Computed values

Task: estimate the DFT-r2SCAN result for Pd2Pt3Cu3 [C2/m].
Answer: states at the Fermi level per eV per atom of its element (Pd 4d) 1.07, states at the Fermi level per eV per atom of its element (Pt 5d) 1.05 and states at the Fermi level per eV per atom of its element (Cu 3d) 0.23

Q: What does r²SCAN+U give for ZnNi2SbO6 [R3]?
A: The states at the Fermi level per eV per atom of its element (Zn 3d) is 0.002, the states at the Fermi level per eV per atom of its element (Ni 3d) is 0.049, the states at the Fermi level per eV per atom of its element (Sb 5s) is 0.00, the states at the Fermi level per eV per atom of its element (Sb 5p) is 0.002 and the states at the Fermi level per eV per atom of its element (O 2p) is 0.033.

Task: estimate the DFT-r2SCAN result for MoRh4Pt7 [P-1].
Answer: states at the Fermi level per eV per atom of its element (Mo 4d) 1.11, states at the Fermi level per eV per atom of its element (Rh 4d) 1.69 and states at the Fermi level per eV per atom of its element (Pt 5d) 0.97

Task: estimate the DFT-r2SCAN result for Au6ScZn8 [R-3, #148].
Answer: states at the Fermi level per eV per atom of its element (Sc 3d) 0.61, states at the Fermi level per eV per atom of its element (Au 5d) 0.049 and states at the Fermi level per eV per atom of its element (Zn 3d) 0.006

Q: What does DFT-r2SCAN give for CuGa3La [I-4m2, #119]?
A: The states at the Fermi level per eV per atom of its element (La 5d) is 0.44, the states at the Fermi level per eV per atom of its element (La 4f) is 0.075, the states at the Fermi level per eV per atom of its element (Cu 3d) is 0.085, the states at the Fermi level per eV per atom of its element (Ga 4s) is 0.016 and the states at the Fermi level per eV per atom of its element (Ga 4p) is 0.20.

Q: What does DFT-r2SCAN give for IrRh4 [I4/m, #87]?
A: The states at the Fermi level per eV per atom of its element (Rh 4d) is 1.19 and the states at the Fermi level per eV per atom of its element (Ir 5d) is 0.93.

Q: What does DFT-r2SCAN give for P3Ti4 [I-43d, #220]?
A: The states at the Fermi level per eV per atom of its element (Ti 3d) is 0.93 and the states at the Fermi level per eV per atom of its element (P 3p) is 0.11.

Q: What does DFT-r2SCAN give for NSi6V10 [P-31m, #162]?
A: The states at the Fermi level per eV per atom of its element (V 3d) is 1.05, the states at the Fermi level per eV per atom of its element (Si 3p) is 0.061 and the states at the Fermi level per eV per atom of its element (N 2p) is 0.046.

Task: estimate the DFT-r2SCAN result for Ru3Si5Sm2 [P4/mnc, #128].
Answer: states at the Fermi level per eV per atom of its element (Sm 5d) 0.29, states at the Fermi level per eV per atom of its element (Ru 4d) 0.37 and states at the Fermi level per eV per atom of its element (Si 3p) 0.15

Q: What does DFT-r2SCAN give for CuGa4RuSc2 [Amm2, #38]?
A: The states at the Fermi level per eV per atom of its element (Sc 3d) is 0.83, the states at the Fermi level per eV per atom of its element (Ru 4d) is 0.77, the states at the Fermi level per eV per atom of its element (Cu 3d) is 0.10, the states at the Fermi level per eV per atom of its element (Ga 4s) is 0.037 and the states at the Fermi level per eV per atom of its element (Ga 4p) is 0.31.

Task: estimate the DFT-r2SCAN result for TiPdZn [P4/nmm].
Answer: states at the Fermi level per eV per atom of its element (Ti 3d) 0.76, states at the Fermi level per eV per atom of its element (Pd 4d) 0.18 and states at the Fermi level per eV per atom of its element (Zn 3d) 0.006

Q: What does DFT-r2SCAN give for La11Mg9Pd4 [Cmmm, #65]?
A: The states at the Fermi level per eV per atom of its element (La 5d) is 1.26, the states at the Fermi level per eV per atom of its element (La 4f) is 0.11 and the states at the Fermi level per eV per atom of its element (Pd 4d) is 0.10.

Q: What does DFT-r2SCAN give for In2La6NiRu [R-3, #148]?
A: The states at the Fermi level per eV per atom of its element (La 5d) is 0.83, the states at the Fermi level per eV per atom of its element (La 4f) is 0.11, the states at the Fermi level per eV per atom of its element (Ni 3d) is 0.12, the states at the Fermi level per eV per atom of its element (Ru 4d) is 0.24, the states at the Fermi level per eV per atom of its element (In 5s) is 0.012 and the states at the Fermi level per eV per atom of its element (In 5p) is 0.67.

Q: What does DFT-r2SCAN give for LaMg4Pt [Pmma, #51]?
A: The states at the Fermi level per eV per atom of its element (La 5d) is 1.74, the states at the Fermi level per eV per atom of its element (La 4f) is 0.15 and the states at the Fermi level per eV per atom of its element (Pt 5d) is 0.18.

Task: estimate the DFT-r2SCAN result for Au5Ba2Ga2 [P4/mmm, #123].
Answer: states at the Fermi level per eV per atom of its element (Ba 5d) 0.42, states at the Fermi level per eV per atom of its element (Au 5d) 0.057, states at the Fermi level per eV per atom of its element (Ga 4s) 0.087 and states at the Fermi level per eV per atom of its element (Ga 4p) 0.46

Q: What does DFT-r2SCAN give for C2Hf3O [C2/m, #12]?
A: The states at the Fermi level per eV per atom of its element (Hf 5d) is 0.37, the states at the Fermi level per eV per atom of its element (C 2p) is 0.093 and the states at the Fermi level per eV per atom of its element (O 2p) is 0.081.

Task: estimate the DFT-r2SCAN result for Pd8Ag [I4/mmm].
Answer: states at the Fermi level per eV per atom of its element (Pd 4d) 1.42 and states at the Fermi level per eV per atom of its element (Ag 4d) 0.24

Task: estimate the DFT-r2SCAN result for Al2CuRh [Cmme, #67].
Answer: states at the Fermi level per eV per atom of its element (Rh 4d) 0.14, states at the Fermi level per eV per atom of its element (Cu 3d) 0.013 and states at the Fermi level per eV per atom of its element (Al 3p) 0.062

Q: What does DFT-r2SCAN give for Mg5Sc4 [I4/mmm, #139]?
A: The states at the Fermi level per eV per atom of its element (Sc 3d) is 0.97.

Task: estimate the DFT-r2SCAN result for FeIrSnTi [F-43m, #216].
Answer: states at the Fermi level per eV per atom of its element (Ti 3d) 0.30, states at the Fermi level per eV per atom of its element (Fe 3d) 0.58, states at the Fermi level per eV per atom of its element (Ir 5d) 0.22, states at the Fermi level per eV per atom of its element (Sn 5s) 0.015 and states at the Fermi level per eV per atom of its element (Sn 5p) 0.12

Q: What does DFT-r2SCAN give for CaCoSn2 [Cmcm, #63]?
A: The states at the Fermi level per eV per atom of its element (Ca 3d) is 0.22, the states at the Fermi level per eV per atom of its element (Co 3d) is 0.75, the states at the Fermi level per eV per atom of its element (Sn 5s) is 0.023 and the states at the Fermi level per eV per atom of its element (Sn 5p) is 0.24.

Q: What does DFT-r2SCAN give for AsC2Hf4P [P-6m2, #187]?
A: The states at the Fermi level per eV per atom of its element (Hf 5d) is 0.64, the states at the Fermi level per eV per atom of its element (C 2p) is 0.10, the states at the Fermi level per eV per atom of its element (As 4s) is 0.011, the states at the Fermi level per eV per atom of its element (As 4p) is 0.26 and the states at the Fermi level per eV per atom of its element (P 3p) is 0.16.

Q: What does DFT-r2SCAN give for PtScSi [Pnma, #62]?
A: The states at the Fermi level per eV per atom of its element (Sc 3d) is 0.53, the states at the Fermi level per eV per atom of its element (Pt 5d) is 0.17 and the states at the Fermi level per eV per atom of its element (Si 3p) is 0.27.

Q: What does DFT-r2SCAN give for Sr2PdZn3 [Fmmm]?
A: The states at the Fermi level per eV per atom of its element (Sr 4d) is 0.56, the states at the Fermi level per eV per atom of its element (Pd 4d) is 0.12 and the states at the Fermi level per eV per atom of its element (Zn 3d) is 0.006.